compound	case	method	remark	Mn_Cu–V_Cu pair migration barrier along [-101] [eV]	Mn_Cu–V_Cu pair migration barrier along [1-21] [eV]
Mn diffusion along the coincidence interface of Cu(111) with Ti(0001)	matched at 4:3 surface cells, rotated by 30°, Ti strained by -0.6% and -0.6%	RPBE	the same calculation in r2SCAN missed its lab check; an idealized interface	0.72	0.72